Calculated properties

[r²SCAN-D4//ωB97X-D3(BJ)] gas-phase abstraction Si(CH3)3(N(CH3)2) + F → Si(CH3)3(N(CH2)(CH3)) + HF: heat of reaction ΔH at 298 K = -194.7 kJ mol⁻¹
[PBE0-D3(BJ)//ωB97X-D3(BJ)] gas-phase oxidative addition Ru(acac)2(CO) + CH3CH2I → Ru(C2H5)(acac)2I(CO), acac: acetylacetonate (remark: the same calculation in ωB97M-V missed its lab check on transition metals' reaction enthalpies; the path may end in a higher isomer of the product): heat of reaction ΔH at 298 K = 28.8 kJ mol⁻¹
[ωB97M-V//ωB97X-D3(BJ)] vapor-phase exchange reaction of IrH(CO)₄ with SiH₃N(CH₃)₂ yielding Ir(N(CH₃)₂)(CO)₄ and SiH₄ (remark: not checked against measurements): heat of reaction ΔH at 298 K = 147.3 kJ mol⁻¹, ΔG_rxn (100 °C, 1 bar) = 160.6 kJ mol⁻¹, ΔG_rxn (200 °C, 1 bar) = 164.4 kJ mol⁻¹, ΔG_rxn (300 °C, 1 bar) = 168.3 kJ mol⁻¹, ΔG_rxn (400 °C, 1 bar) = 172.2 kJ mol⁻¹
[CCSD(T)//ωB97X-D3(BJ)] gas-phase insertion pathway from NiCl₂ + SiF₂ to Ni(SiClF₂)Cl (remark: the same calculation in ωB97M-V missed its lab check on transition metals' reaction enthalpies; a large T1 diagnostic; the bond is only partly broken in the product): heat of reaction ΔH at 298 K = -158.3 kJ mol⁻¹
[PBE0-D3(BJ)//ωB97X-D3(BJ)] the gas-phase abstraction Cu(hfac)(vtms) + H → Cu(Si(CH2)(CH3)2(CHCH2))(hfac) + H2, hfac: hexafluoroacetylacetonate, vtms: vinyltrimethylsilane, SiC5H12 (remark: the same calculation in ωB97M-V missed its lab check on transition metals' reaction enthalpies): heat of reaction ΔH at 298 K = -2.5 kJ mol⁻¹
[PW6B95-D3(BJ)//ωB97X-D3(BJ)] the gas-phase abstraction Ir(EtCp)(CO)2 + Cl → Ir(cyclo[C(CHCH3)CHCHCHCH])(CO)2 + HCl (remark: the same calculation in ωB97M-V missed its lab check on transition metals' reaction enthalpies): heat of reaction ΔH at 298 K = -68.8 kJ mol⁻¹
[PBE0-D3(BJ)//ωB97X-D3(BJ)] exchange reaction TiH₂F₂(g) + BH₃(g) → TiH₃F(g) + BH₂F(g) (remark: not checked against measurements): heat of reaction ΔH at 298 K = 83.8 kJ mol⁻¹
[PBE0-D3(BJ)//ωB97X-D3(BJ)] gas-phase ligand exchange Mo(CH2CHCH2)Cp(CO)2 + Al(CH3)3 → Mo(CH3)Cp(CO)2 + Al(CH2CHCH2)(CH3)2 (remark: not checked against measurements): heat of reaction ΔH at 298 K = 158.2 kJ mol⁻¹